DFT results

| compound | symmetry | method | remark | result |
|---|---|---|---|---|
| Ga$_{2}$LaAg$_{3}$O$_{6}$ | C2/m | PBEsol | doubtful | average electronic part of the relative permittivity 6.174; long-wavelength refractive index n$_{∞}$ averaged over polarisation directions 2.485 |
| CaIn2As2O7 | R32 | r2SCAN | - | average electronic part of the relative permittivity 3.260; long-wavelength refractive index n$_{∞}$ averaged over polarisation directions 1.806 |
| V$_{2}$ZnMg$_{2}$O$_{8}$ | C2/m | r2SCAN+D3(BJ)-ATM | - | average electronic part of the relative permittivity 3.811; long-wavelength refractive index n$_{∞}$ averaged over polarisation directions 1.952 |
| Hf3TiO8 | Immm | PBEsol | - | average electronic part of the relative permittivity 5.429; long-wavelength refractive index n$_{∞}$ averaged over polarisation directions 2.330 |
| TiCa$_{6}$O$_{8}$ | Fm$\bar{3}$m | PBEsol | - | average electronic part of the relative permittivity 3.892; long-wavelength refractive index n$_{∞}$ averaged over polarisation directions 1.973; birefringence (n$_{e}$ − n$_{o}$) 0.000 |
| PdCaO$_{3}$ | P6$_{3}$22 | PBEsol | - | average electronic part of the relative permittivity 5.480; long-wavelength refractive index n$_{∞}$ averaged over polarisation directions 2.341 |
| Lu$_{3}$YLa$_{2}$O$_{9}$ | P3m1 | r2SCAN+D3(BJ) | - | average electronic part of the relative permittivity 4.325; long-wavelength refractive index n$_{∞}$ averaged over polarisation directions 2.080 |
| RbNaMgO2 | C2/c | HLE16 | - | average electronic part of the relative permittivity 2.447; long-wavelength refractive index n$_{∞}$ averaged over polarisation directions 1.564 |